Computed values

According to DFT-HSE06, the (010) face of Cs2In2As2O (C2/m) (slab thickness = 4.3 Å) has an electron affinity of 1.5 eV.
At the DFT-r2SCAN level, a (001) film of BiAlO3 (about 10 Å thick (on the ordered crystal's own axes)) shows an electron affinity of 3.8 eV.
At the DFT-HSE06 level, a sheet of AlSiTe (R-3m) (1 layer) shows an electron affinity of 3.2 eV.
According to N12, a two-dimensional (2D) nanosheet of ScSbSeTe2 has an electron affinity of 4.0 eV.